Task: estimate the MACE-MPA-0 (machine-learned potential) result for In4SnTe5 (I4/mmm).
Answer: formation energy from the elements -0.3 eV/atom

Task: estimate the LAK result for Ba2PbZr3O9 (No. 5) (remark: doubtful: it includes the strain energy of another functional's geometry).
Answer: formation energy from the elements -3.4 eV/atom

Q: What does hybrid DFT (HSE06) give for TaIrSi (No. 62) (remark: doubtful: it includes the strain energy of another functional's geometry)?
A: The formation energy from the elements is -1.0 eV/atom.

Q: What does DFT (PBEsol) give for Ni8Au (I4/mmm)?
A: The formation energy from the elements is 0.1 eV/atom.